First-principles data

1. Si2H6 adsorbed on Si-terminated NbSi2(10-12) precovered with 9.1 Cl per nm², 1.53 nm² cell: rev-vdW-DF2 (remark: this method missed its lab check on clean surfaces; the surface itself rearranges; the layer rearranges into a lower form than its reference; an adsorbed state may be short-lived; it may split as it lands; the layer has a lower arrangement that the search missed; the search may have missed a lower arrangement of the layer; may include a further rebuilding of the surface) adsorbate binding energy (negative = attractive) -0.32 eV
2. amorphous Al3O3N, reaction Al-O + H2 → Al-H + H-O of one molecule with one Al-O bond, at one 1.79 Å bond picked as typical, with the attacked Al bonded to 2 O and 2 N, and the leaving O to 3 Al at angles of 119° and 139° to the bond: r²SCAN on r²SCAN+rVV10 geometries (remark: barely checked against measurements; a learned potential made the glass; other bonds change too; probably about 0.2 eV too low, to judge by coupled cluster on molecules; the search is unsure in glasses with a metal; includes the molecule's move from another atom, where it may react more easily; the attacked bond doesn't fully break) activation energy relative to the molecule's lowest-energy state next to the bond 1.65 eV
3. indium gallium oxide (amorphous, 3 In per 1 Ga), O atom (of a hydroxyl; neighbours In at 2.19 Å (which has 6 O), In at 2.26 Å (7 O), In at 2.26 Å (5 O); H at 0.977 Å; 0.98 Å from the defect) at interstitial H (charge -1; as a hydroxyl; nearest metals In at 2.4 Å, Ga at 2.6 Å, In at 2.6 Å, In at 2.7 Å and In at 2.8 Å): HSE06 ΔSCF on r²SCAN geometries (remark: a learned potential made the glass; it may ionize in a larger cell; metals trap two of the electrons, and in HSE06 such forms are almost never as stable as charge +1; without the cell's charged background, about 0.2 eV higher per unit of positive charge) O 1s core-level shift (CLS) from the mean O binding energy in the pristine film 0.69 eV
4. SnS-type Janus monolayer SnGeTe2 having Ge–Te atoms on the top face and Sn–Te atoms on the bottom face, relaxed from a polar start: DFT (LDA) (remark: not checked against measurements) lattice parameter in the armchair direction 4.385 Å, zigzag lattice parameter azz 4.292 Å, thickness between the outermost atomic planes 3.03 Å, off-center displacement of the metal ions along the armchair axis 0.201 Å, in-plane electric polarisation (P_2D) 236 pC/m, electrostatic potential step ΔV (upper minus lower vacuum) -0.298 V
5. amorphous In-Ga-Zn-O (In:Ga:Zn = 5:1:6), O atom (bonded to 4 In; 3.27 Å from the defect) at an O vacancy holding one H (charge -1; as H on metal; the missing O was bonded to 4 In; nearest metals In at 1.5 Å, In at 2.1 Å, In at 2.2 Å, In at 2.5 Å and Zn at 3.7 Å): HSE06 on r²SCAN geometries (remark: such values missed their lab check; a learned potential made the glass; it may ionize in a larger cell; metals trap two of the electrons, and in HSE06 such forms are almost never as stable as charge +1) C_Q(¹⁷O) 2.34 MHz
6. pristine (0001) facet of β-phase Si3N4, Sn atom (bonded to 4 N, and to N of the surface) of intact adsorbed Sn(NMe2)4, coverage 0.67 per nm²: r²SCAN+rVV10 (remark: the surface is metastable, as it has a lower form) length of the shortest tin–nitrogen bond 2.04 Å, longest Sn–N bond length 2.34 Å, r(Sn_ads–N_surf) 2.14 Å, height h above the top non-H atom of the adsorbate-free slab 1.7 Å
7. N on Si's site with added H near the interface of pseudomorphic Si0.75Ge0.25 on Si(001), 3.1 Å into the Si0.75Ge0.25 from interface 1: HISS (remark: one site in one model; shallow levels aren't counted) defect charge q stable over the whole Si0.75Ge0.25 bandgap 0.00 e
8. AlCl2–Cl bond-breaking step AlCl3* → AlCl2* + Cl* on Al-terminated RuAl(100) with 11.2 CO nm⁻² preadsorbed, 1.07 nm² cell: r²SCAN+rVV10//rev-vdW-DF2 (remark: the same calculation in rev-vdW-DF2 missed its lab check on clean surfaces' barriers; the saddle has no imaginary mode on a rigid slab; the layer rearranges into a higher form than its reference, and a lower one may exist; it binds differently on the clean surface; the clean surface's value is doubtful) change in transition-state energy from the clean surface, with both energies relative to the gas 2.78 eV
9. reaction MoCp2Cl2(g) + 2 SiH(CH3)3(g) → Mo(s) + 2 SiCl(CH3)3(g) + 2 CpH(g): ωB97M-V with measured sublimation enthalpies (remark: this method missed its lab check) heat of reaction at 298 K (ΔH) -1.68 eV
10. gaseous Ti(OMe)4(SMe2), name: (dimethyl sulfide)tetramethoxotitanium: G0W0@ωB97X-D3(BJ)//ωB97X-D3(BJ) (remark: not checked against measurements) vertical ionization energy from occupied level 1 (counted from the HOMO, degenerate levels as one) 8.9 eV, vertical ionization energy from occupied level 2 (counted from the HOMO, degenerate levels as one) 9.7 eV, vertical ionization energy from occupied level 3 (counted from the HOMO, degenerate levels as one) 10.1 eV, vertical ionization energy from occupied level 4 (counted from the HOMO, degenerate levels as one) 10.4 eV, vertical ionization energy from occupied level 5 (counted from the HOMO, degenerate levels as one) 10.7 eV, vertical ionization energy from occupied level 6 (counted from the HOMO, degenerate levels as one) 10.9 eV
11. O-deficient orthorhombic Pca2_1 Hf0.75Zr0.25O2 with uncompensated vacancies on 6.25% of the O sites, stress-free, one quasi-random Hf24Zr8O60 cell, uniform polarization reversal through the tetragonal structure: HSE06 on r²SCAN+rVV10 geometries calculated band gap (at the transition state) 1.06 eV
12. the gas-phase dissociative electron attachment e⁻ + GeCpMe3 → GeCpMe2⁻ + CH3: B2GP-PLYP-D3(BJ)//ωB97X-D3(BJ) (remark: not checked against measurements) thermochemical reaction threshold ΔE(0 K) 1.64 eV
13. AlN, Ni_Al, charge -2, spin 1/2, about Cs symmetry, nucleus: Ni with 4 N at 2.06 to 2.18 Å, part of the defect and with the most spin: DFT-HSE06 (remark: transition-metal guests' couplings missed their lab check; much of the isotropic part may be the PAW potential's error; the orbital term is left out, and may be large) nickel-61 hyperfine coupling tensor eigenvalue closest to zero 81.0 MHz, ⁶¹Ni A-tensor principal value (middle by magnitude) -104 MHz, largest-magnitude eigenvalue of the nickel-61 hyperfine coupling tensor 192 MHz, core-electron contribution to the isotropic hyperfine constant A_iso of nickel-61 90.6 MHz
14. H interstitial in amorphous In-Si-Zn-O (In:Si:Zn = 3:1:2): DFT-HSE06 (remark: a learned potential made the glass; not checked against measurements; in r2SCAN it would probably ionise first at some sites) site-to-site standard deviation of the lowest H hopping barrier, metal-to-metal hops, q = -1 0.46 eV
15. indium zinc oxide (amorphous, 5 In per 1 Zn), O atom (bonded to 4 In; 3.33 Å from the defect) at an O vacancy holding one H (charge +1; as H on metal; the missing O was bonded to 2 In and 1 Zn; nearest metals Zn at 1.9 Å, In at 2.2 Å, In at 2.6 Å, Zn at 2.7 Å and In at 3.3 Å): LAK on r²SCAN geometries (remark: such values missed their lab check; a learned potential made the glass; includes a lasting rearrangement of the glass) C_Q(¹⁷O) -3.54 MHz
16. monoclinic HfO2 (space group P21/c), F on O's site next to Y on Hf's site, in its lowest form at each charge: DFT-HSE06 (remark: not checked against measurements) (+/0) donor level above the valence band 0.25 eV, pressure dependence of the (+1/0) level above EV, d(ET − EV)/dP 0 meV/GPa, pressure dependence of the (+1/0) level depth below EC, d(EC − ET)/dP 0 meV/GPa
17. lateral Zr diffusion within the coincidence-lattice interface of Cu(111) on N-terminated TiN(111), matched at 4:3 surface cells, rotated by 30°, TiN strained by -2.4% and -2.4%: RPBE (remark: the same calculation in r2SCAN missed its lab check; an idealized interface) substitutional Zr energy relative to the most stable Zr site there 0.17 eV, energy difference between the substitutional Zr–vacancy pair on Cu sites and the most stable state of Zr there 0.00 eV
18. zircon-type HfSiO4, P_Si-Y_Hf, charge +1, spin 1/2, about Cs symmetry, nucleus: Y with 8 O at 2.19 to 2.48 Å, part of the defect, 2.48 Å from the atom with the most spin: DFT-HSE06 site spin magnetisation (Voronoi-cell integration) -0.005 electrons, s-orbital spin population in the atom's PAW sphere -0.001 electrons, p-orbital spin population in the atom's PAW sphere -0.002 electrons, d-projected spin magnetization within the atom's PAW sphere -0.006 electrons
19. dissociation of adsorbed CH3C(CH2)O into adsorbed CH3C(CH)O and H on Pt(111): harmonic transition-state theory on optB88-vdW//rev-vdW-DF2 (remark: the same calculation in rev-vdW-DF2 missed its lab check on barriers) log10 of the forward rate constant in s⁻¹ at 200 °C 6.9, log10 of the forward rate constant in s⁻¹ at 300 °C 8.0, log10 of the forward rate constant in s⁻¹ at 400 °C 8.7, log10 of the reverse rate constant in s⁻¹ at 300 °C, per site at unit coverages 6.7
20. gallium zinc oxide (amorphous, 5 Ga per 1 Zn), O atom (of a hydroxyl; neighbours Ga at 1.87 Å (which has 4 O), Ga at 1.91 Å (4 O); H at 1.009 Å; 1.01 Å from the defect) at interstitial H (charge +1; as a hydroxyl; nearest metals Ga at 2.4 Å, Ga at 2.5 Å, Ga at 2.5 Å, Zn at 3.0 Å and Ga at 3.1 Å): DFT-r2SCAN (remark: not checked against measurements; a learned potential made the glass; without the cell's charged background, about 0.2 eV higher per unit of positive charge; with the core hole its sign may differ) initial-state ΔBE(O 1s) vs. the O mean in the defect-free film 1.28 eV, initial-state chemical shift of the O 1s XPS binding energy from the same atom's defect-free value 1.58 eV
21. the aqueous oxidation of the Si-H bond of Si(OH)3-H by ClO⁻, 3 further explicit waters, etchant at 1 mol/L, multistep oxidation: LC-ωPBE-D3(BJ)/SMD//B3LYP-D4 (remark: this method missed its lab check; the change with temperature is unreliable; only the oxidant's O transfer was searched, and its Cl transfer may be much faster) log10 of the reaction rate per bond in 1/s from the Eyring equation at 80 °C with 1 M etchant -3.0
22. (110) surface of ZnF2 with one extra ZnF2 unit, ligand transfer F* + SiCl4 → Cl* + SiFCl3, which hands Cl to the added Zn atom (originally bonded to 5 F), 1.65 nm² cell: HSE06-D3(BJ)//r²SCAN+rVV10 (remark: r2SCAN+rVV10 missed its lab check on barriers; a barrierless path may exist; the product has a lower form) overall barrier height with desorption, max(Ej − Ei) for state j after state i 0.77 eV
23. breakup of surface-bound Ir(CH2CHCH2)(CO)3 into adsorbed Ir(CH2CHCH2)(CO)2 and CO fragments on the (211) face of iridium already carrying 2.2 CH2CHCH2 per square nanometer, 1.82 nm² cell: harmonic transition-state theory on rev-vdW-DF2 (remark: this method missed its lab check on clean surfaces' barriers; it may split as it lands; may be too fast, as any rise to the separated fragments isn't counted) log10 of the forward rate constant in s⁻¹ at 200 °C 9.4, log10 of the forward rate constant in s⁻¹ at 300 °C 9.7, log10 of the forward rate constant in s⁻¹ at 400 °C 10.0
24. Ge (space group Fd-3m), C substituting for Ge at the Lomer dislocation, Burgers vector 1/2⟨110⟩, line along ⟨110⟩, glide plane (001), core structure: 5/7 ring, one defect per 16.1 Å of line: dielectric-dependent r²SCAN hybrid on r²SCAN geometries (remark: the same calculation in r2SCAN missed its lab check in Si; an electronic state is unsure; the crystal between the cell's cores is strongly sheared) Eb to the dislocation (q = 0, Eb > 0 attractive) 1.62 eV
25. diffusion of the pair of substitutional S and a vacancy on Si sites along the coincidence interface of tetragonal MoSi2(110) with Ti(0001), matched at 4:9 surface cells, rotated by 0.1°, Ti strained by 2.8% and 2.5%: RPBE (remark: the same calculation in r2SCAN missed its lab check; an idealized interface) ΔE_seg (reference: same defect in bulk MoSi2, negative = segregation favored) -2.16 eV
26. the reaction Al(acac)I2* → Al(acac)I* + I* on Al-terminated NiAl(100), acac: acetylacetonate: optB88-vdW//rev-vdW-DF2 (remark: this method puts whole depositions too far uphill) reaction energy for separately adsorbed reactants and products -0.51 eV
27. amorphous Ga2O3, O atom (bonded to 3 Ga; 2.58 Å from the defect) at interstitial H (charge -1; as H on metal; nearest metals Ga at 1.6 Å, Ga at 1.8 Å, Ga at 2.8 Å, Ga at 2.9 Å and Ga at 3.0 Å): DFT-r2SCAN (remark: not checked against measurements; a learned potential made the glass; usually not the lowest form at this charge; without the cell's charged background, about 0.2 eV higher per unit of positive charge; with the core hole its sign may differ) initial-state ΔBE(O 1s) vs. the O mean in the defect-free film -0.03 eV, initial-state chemical shift of the O 1s XPS binding energy from the same atom's defect-free value -0.29 eV
28. Si(110) surface with all other sites capped by H, band of the bend of SiH bonded to three Si (8 modes per cell) at the reacting site after the step GeCl4(g) → GeCl3* + Cl* (at two bonded surface atoms (bare Si and bare Si)), 1.3 nm² cell: r²SCAN+rVV10 (remark: the product may have lower forms) intensity-weighted band center in the harmonic approximation 631 cm^-1, harmonic frequency with H replaced by D 473 cm^-1
29. WC (space group P-6m2), Br_i, Br takes a site of C and pushes that atom out, under 1 bar each of HBr and H2, if no compound forms: DFT-r2SCAN (remark: not checked against measurements; the small cell strains the interstitial, raising its energy) common logarithm of the equilibrium Br-to-host atom ratio in solid solution at 100 °C -159.6, common logarithm of the equilibrium Br-to-host atom ratio in solid solution at 400 °C -90.8, common logarithm of the equilibrium Br-to-host atom ratio in solid solution at 800 °C -58.8
30. indium zinc oxide (amorphous, 1 In per 3 Zn), O atom (neighbours Zn at 1.94 Å (which has 4 O), Zn at 1.98 Å (4 O), In at 2.14 Å (5 O), In at 2.49 Å (6 O); 2.4 Å from the defect) at interstitial H (charge -1; as H on metal; nearest metals Zn at 1.7 Å, In at 1.9 Å, Zn at 2.2 Å, In at 2.5 Å and Zn at 2.9 Å): DFT-r2SCAN (remark: not checked against measurements; a learned potential made the glass; usually not the lowest form at this charge; without the cell's charged background, about 0.2 eV higher per unit of positive charge; with the core hole its sign may differ) initial-state ΔBE(O 1s) vs. the O mean in the defect-free film -0.46 eV, initial-state chemical shift of the O 1s XPS binding energy from the same atom's defect-free value -0.61 eV
31. an N vacancy with added H near the interface of SiO2 on the polar faces of GaN, 5.9 Å into the GaN from interface 2, the N face, (000-1), of GaN against SiO2: HISS (remark: one site in one model; the passivant doesn't stay bonded at the defect; the same calculation in HSE06 missed its lab check) Et − Ev (+2/0), GaN 2.67 eV
32. (01-12) surface of α-AlF3 at its pentacoordinate site, ligand transfer F* + Zn(CH3)2 → CH3* + ZnF(CH3), which hands CH3 to a top Al atom (originally bonded to 5 F), 1.92 nm² cell: RPBE//r²SCAN+rVV10 (remark: r2SCAN+rVV10 missed its lab check on barriers; no saddle was found) Ea from the adsorbed state 1.82 eV